Simulation summary

## thermal ALD, film: RhAl, starting surface: RhAl(110), mixed Al/Rh termination, pulse sequence: Rh(CH2CHCH2)3, AlH(CH3)2, doses: 10 Pa for 2 s then 100 Pa for 10 s, with 5 s purges
a mean-field microkinetic model on RPBE//rev-vdW-DF2 (worse than guessing on published processes) results
remark: this model missed its lab check; the model has no sink for the precursor's carbon, so any that stays limits growth; no growth of RhAl, with solid C favoured; that may be false, as this functional puts deposition too far uphill; not yet steady
net Al growth per cycle (300 °C): 0.035 atoms/nm²
net Rh growth per cycle (300 °C): 0.00 atoms/nm²